Computed values

Crystal, Space group, Case, Theory, Remark, Result
W2SSe3, P-3m1, "neutral Se vacancy (site 3 of 3), 36-atom cell", PBE0@PBE, doubtful, theoretical widest DOS gap near the Fermi level EF 1.326 eV
ZrPtGe2, Pmn21, -, GGA-PBEsol, -, cell volume per atom 17.4 Å³ per atom
Pt2Ga3, -, "thin (0001)-oriented layer, about 10 Å thick, with germanium in place of the outermost gallium", RPBE, -, density of states N(E) averaged over approximately EF ± 0.2 eV 0.482 states/eV per atom
anti-NiAs-type rhodium monoboride(10-10) slab, -, 5.8 Å thick film, GGA-PBEsol, -, average distance from each atom to its closest neighbor 2.050 angstrom; vertical distance between the film's topmost and bottommost nuclei 4.696 angstrom; minimum atomic pair distance r_min 1.932 angstrom
SiC3(11-20) slab, R3m, 5.6 Å thick film, GGA-PBEsol, -, surface formation energy 1.41 J/m^2
In3NPAs, Imm2, "neutral nitrogen vacancy (VN), supercell size: 30 atoms", GGA-PBE, doubtful, net spin magnetization integrated over the cell 0.051 μB; maximum site-projected spin moment 0.006 μB
CdZnTe2, R3m, "neutral tellurium vacancy (VTe) (next to 3 Cd and 1 Zn), 28-atom simulation cell, with respect to the elemental phases", DFT-LDA, doubtful: it includes the strain energy of another functional's geometry, defect formation energy 2.74 eV
BiPO5, Cc, "germanium incorporated on the bismuth sublattice (GeBi), site fraction 1/6", GGA-PBEsol, -, net spin magnetization integrated over the cell 0.986 μB; maximum site-projected spin moment 0.171 μB